Computed values

Within r2SCAN, MgGa₂Al [P4/mmm] is found to have a gallium 4s occupation number per atom of 1.3, an occupied Ga 4s band centre relative to EF of -5.90 eV, a gallium 4p occupation number per atom of 2.3, an occupied Ga 4p band centre relative to EF of -3.83 eV, an aluminum 3p occupation number per atom of 2.1 and an occupied Al 3p band centre relative to EF of -4.28 eV.
La₄Pt₃Ag [Pmm2] was studied in r2SCAN, where its lanthanum 5d occupation number per atom equals 2.1, its occupied La 5d band centre relative to EF equals -2.42 eV, its lanthanum 4f occupation number per atom equals 0.2, its occupied La 4f band centre relative to EF equals -2.34 eV, its platinum 5d occupation number per atom equals 8.9 and its occupied Pt 5d band centre relative to EF equals -3.34 eV.
Within r2SCAN, SrCa₄P₈ [C2/m] is found to have a phosphorus 3p occupation number per atom of 4.1 and a P 3p-band center vs. VBM (occupied states) of -2.29 eV.
CeRh₂Sn [Amm2] was studied in r2SCAN, where its tin 5s occupation number per atom equals 1.3, its occupied Sn 5s band centre relative to EF equals -8.40 eV, its tin 5p occupation number per atom equals 2.6 and its occupied Sn 5p band centre relative to EF equals -3.50 eV.
Within r2SCAN+rVV10, AgMn2InSe4 [I-42m] is found to have an indium 5p occupation number per atom of 1.6, a selenium 4p occupation number per atom of 4.9 and a Se 4p-band center vs. VBM (occupied states) of -2.56 eV.
Within r2SCAN, Li₂GaBO₄ [I4̄] is found to have a gallium 4s occupation number per atom of 0.5, a Ga 4s-band center vs. VBM (occupied states) of -5.56 eV, a gallium 4p occupation number per atom of 0.8, a Ga 4p-band center vs. VBM (occupied states) of -3.40 eV, a boron 2p occupation number per atom of 1.0 and a B 2p-band center vs. VBM (occupied states) of -4.43 eV.
InSbSe₂ [R3̄m] was studied in r2SCAN+rVV10, where its selenium 4p occupation number per atom equals 4.4 and its occupied Se 4p band centre relative to EF equals -3.80 eV.
Within r2SCAN, Ca₃ZnGa₂ [P4/mmm] is found to have a zinc 3d occupation number per atom of 10, an occupied Zn 3d band centre relative to EF of -7.22 eV, a gallium 4s occupation number per atom of 1.6, an occupied Ga 4s band centre relative to EF of -5.81 eV, a gallium 4p occupation number per atom of 2.8 and an occupied Ga 4p band centre relative to EF of -1.42 eV.
Within r2SCAN+rVV10, C₁₂H₁₂CuN₂O₂S [P1̄] is found to have a carbon 2p occupation number per atom of 2.7, a C 2p-band center vs. VBM (occupied states) of -5.39 eV, an oxygen 2p occupation number per atom of 4.5, an O 2p-band center vs. VBM (occupied states) of -4.31 eV, a sulfur 3p occupation number per atom of 4.3 and a S 3p-band center vs. VBM (occupied states) of -1.85 eV.
K3ReTeO8 [R3m] was studied in r2SCAN, where its tellurium 5p occupation number per atom equals 1.4, its Te 5p-band center vs. VBM (occupied states) equals -3.54 eV, its oxygen 2p occupation number per atom equals 4.9 and its O 2p-band center vs. VBM (occupied states) equals -2.07 eV.
C₆H₁₃Cl₃CoN₂ [P2₁] was studied in r2SCAN+rVV10, where its carbon 2p occupation number per atom equals 2.8, its C 2p-band center vs. VBM (occupied states) equals -6.07 eV, its chlorine 3p occupation number per atom equals 5.6 and its Cl 3p-band center vs. VBM (occupied states) equals -2.57 eV.
Within r2SCAN+rVV10, SbAs₂P [R3m] is found to have an antimony 5s occupation number per atom of 1.8, an occupied Sb 5s band centre relative to EF of -9.63 eV, an antimony 5p occupation number per atom of 2.9, an occupied Sb 5p band centre relative to EF of -4.48 eV, an arsenic 4s occupation number per atom of 1.8 and an occupied As 4s band centre relative to EF of -11.28 eV.
MgAu2Zn5 [Immm] was studied in r2SCAN, where its gold 5d occupation number per atom equals 9.8, its occupied Au 5d band centre relative to EF equals -5.48 eV, its zinc 3d occupation number per atom equals 10 and its occupied Zn 3d band centre relative to EF equals -7.73 eV.
CsEr₂Ag₃Te₅ [Cmcm] was studied in r2SCAN+rVV10, where its cesium 5p occupation number per atom equals 6.0, its Cs 5p-band center vs. VBM (occupied states) equals -8.83 eV, its silver 4d occupation number per atom equals 9.9, its Ag 4d-band center vs. VBM (occupied states) equals -4.39 eV, its erbium 5d occupation number per atom equals 1.9 and its tellurium 5s occupation number per atom equals 1.7.
Within r2SCAN, Ga₂SiSe [I4̄2d] is found to have a gallium 4s occupation number per atom of 1.1, a Ga 4s-band center vs. VBM (occupied states) of -6.47 eV, a gallium 4p occupation number per atom of 1.8, a silicon 3p occupation number per atom of 3.0, a Si 3p-band center vs. VBM (occupied states) of -2.45 eV and a selenium 4p occupation number per atom of 4.4.
Within r2SCAN, Y₂NiSi [Amm2] is found to have an yttrium 4d occupation number per atom of 2.1, an occupied Y 4d band centre relative to EF of -1.82 eV, a nickel 3d occupation number per atom of 8.9, an occupied Ni 3d band centre relative to EF of -1.78 eV, a silicon 3p occupation number per atom of 3.3 and an occupied Si 3p band centre relative to EF of -2.30 eV.